DFT results

## TlCuS (P4/nmm, no. 129), compare: structure
PBEsol against the same structure results
energy in PBEsol above the lower structure in its try's report: 16 meV per atom

## HfNiGe (Pnma, no. 62), compare: structure
PBEsol against the same structure results
energy in PBEsol above the lower structure in its try's report: -14 meV per atom